Calculated properties

DFT (r2SCAN) gives Ta4CuB [P4/mcc] an unscreened Drude plasma energy of 3.73 eV, a lowest principal unscreened plasma frequency of 3.02 eV, a lowest plasmon energy of 20.99 eV, a quasi-static Q_LSPR (−ε_1/ε_2) at 633 nm of 0.00, a total solar absorptance of an opaque surface of 40 % and a T_lum (film thickness 10 nm) of 22 %.
r2SCAN+U predicts that Rb4LaNp3O12 [C2/m] has a mean atomic volume of 16.6 Å^3/atom.
DFT (r2SCAN) predicts that CaMgIr2Ga2 [P-3m1] has a Fermi-level DOS including spin-orbit effects of 0.33 per eV per atom.
r2SCAN+rVV10 predicts that Y4BCl5 [C2/m] has a R(450 nm) of 20 %, a R(550 nm) of 26 %, a R(633 nm) of 26 % and a R(650 nm) of 26 %.